First-principles data

Compound & Case & Functional & IAO partial charge of Hg [e] & Intrinsic atomic orbital charge on the oxalate ligand [e] & IAO charge on the water ligand [e] & Partial charge on the hydroxide ligand from intrinsic atomic orbital analysis [e] & q$_{IAO}$(most positive H) [e] \\
\hline
aqueous [Hg(C2O4)(OH)(H2O)]⁻ & distorted seesaw, singlet, ligand bound by 2 carboxyl O; ligand, in any protonation state: oxalate & ωB97M-V/SMD//B3LYP-D4 with no outer waters & 1.39 & -1.75 & 0.02 & -0.66 & 0.419 \\